Task: estimate the r2SCAN result for Si on the Ti site at the (101) twin boundary in C54 TiSi2 (substituting on the most open Ti site, one antisite atom per 0.80 nm², with a the shortest axis and c the longest) (remark: not checked against measurements).
Answer: energy change on moving the solute from a substitutional site in bulk TiSi2 to the segregation site -0.54 eV